[DFT-PBEsol] Co4GeSi3 (R3), neutral H interstitial, 32-atom cell: theoretical HOMO-LUMO gap = 0.000 eV
[DFT-HSE06] β-Sb2O3 (0 0 1) surface, d_slab = 10.8 Å: valence band maximum below the vacuum level = 5.97 eV
[DFT-r2SCAN] GaAl5As6 (C2/m), (100) surface, 6.7 Å film: WF = 4.59 eV
[DFT-PBEsol] Ba2GeSe2S2 (#11): average electron effective mass = 0.52 m_0
[DFT-PBEsol] Ru-Ga compound Ru3Ga4 (#12), (0 0 1) facet, d_slab = 14.3 Å: surface energy per unit area = 1.61 J/m^2
[DFT-r2SCAN] Ru4AsP (#99), germanium-for-arsenic substitution, site fraction 1/4: density of states N(E) averaged over approximately EF ± 0.4 eV = 0.951 states/eV per atom
[DFT-r2SCAN] yttrium scandium aluminum nitride Y2Sc3AlN6 (#12): mean atomic volume = 12.0 Å³/atom
[r²SCAN+D3(BJ)] Cd3Zn3TeS2Se3 (#157), neutral cadmium-site vacancy, cell size N_atoms = 36 (remark: doubtful: the moment doesn't fit the electron count, so bands are partly filled on this k-mesh): net magnetic moment of the simulation cell (spin only) = 1.3 μB, maximum atom-resolved spin moment = 0.241 μB
[rev-vdW-DF2] 2H-MoSSe (#186), neutral molybdenum-on-sulfur antisite, 24 atoms per supercell, pure elements as reference: formation energy = 5.47 eV
[HSE06@PBE] β-TaNO (P21/c), (010) surface, 7.6 Å film: E_vac − E_CBM = 2.27 eV
[DFT-PBEsol] Pb3S2Se (Immm): theoretical smallest valence-to-conduction band gap at the same k-point = 0.165 eV
[HSE06@PBE] CuPt-ordered GaAlAs2: theoretical smallest valence-to-conduction band gap at the same k-point = 1.340 eV
[SCAN] GeS, neutral sulfur-site vacancy in a sheet, cell size N_atoms = 32 (remark: doubtful): E_vac − E_CBM = 3.84 eV
[PBE+D3(BJ)] potassium aluminum fluoride KAlF4 (#119): enthalpy of formation = -3.33 eV atom⁻¹
[DFT-PBEsol] ScBiAl2O6 (R3), neutral Sc vacancy, 40-atom cell (remark: doubtful: the moment doesn't fit the electron count, so bands are partly filled on this k-mesh): net magnetic moment of the simulation cell (spin only) = 1.666 μB, maximum atom-resolved spin moment = 0.130 μB
[vdW-DF-C09] bismuth telluride Bi2Te3 (#166), nanosheet, 1L: E_vac − E_CBM = 4.30 eV; vs observed: Bi2Te3 (R-3m): electron affinity = 5.2 eV